| Crystal | Space group | Case | Theory | Cd surface-atom displacement along the outward normal, referenced to the slab center [Å] | S surface-atom displacement along the outward normal, referenced to the slab center [Å] |
|---|---|---|---|---|---|
| rhombohedral cadmium sulfide | R3m, #160 | (11-20) facet, terminated by CdS over CdS | r²SCAN+rVV10 | -0.45 | 0.16 |